Ag3BiTe4 [P-1, No. 2] / r2SCANh / calculated band gap: 0.41 eV
ordered Ba0.75Sr0.25O [Pm-3m, No. 221] / HSE06 / calculated band gap: 3.47 eV
Cu4HfTe4 [I-42m, No. 121] / HSE06 / calculated band gap: 2.08 eV
TcCd11As24 [C222, No. 21] / HSE06 / calculated band gap: 0.20 eV